Computed values

Crystal  Space group  System  Method  Transition level above valence band (+2/+1) [eV]  Transition level below conduction band (+2/+1) [eV]  Transition level above valence band (+1/0) [eV]  Transition level below conduction band (+1/0) [eV]
K2LiInAs2  #64  vanadium on the lithium site  DFT-HSE06  0.35  1.07  1.37  0.04